DFT results

B2NP in P3m1, trigonal | GW (G₀W₀@PBE) | theoretical band gap 1.25 eV